Calculated properties

Task: estimate the r2SCAN result for a two-dimensional crystal of CdPSe3 (remark: doubtful).
Answer: ionization potential 5.91 eV

Q: What does PBEsol give for a two-dimensional crystal of Hf3S5Se (+1.5% in-plane biaxial strain)?
A: The ionization potential is 6.25 eV.